{"formula": "α-cristobalite SiO2(101) with 4.9 single silanols per nm²", "case": "C atom (in a molecule with no bond to the surface; bonded to 2 O and C) of intact adsorbed tBuCOOH, coverage 0.61 per nm²", "xc": "HSE06 ΔSCF on r²SCAN+rVV10 geometries", "remark": "its lab check passed, but had no case like this", "C 1s core-electron binding energy (CEBE) from the adsorbate-free substrate's vacuum level on a scale anchored to one measured line [eV]": 294.99}